Computed values

compound; symmetry; method; average distance from Au to its 5 nearest neighbors [Å]
La₂PtAuGe₄; P1̄; r2SCAN meta-GGA; 2.601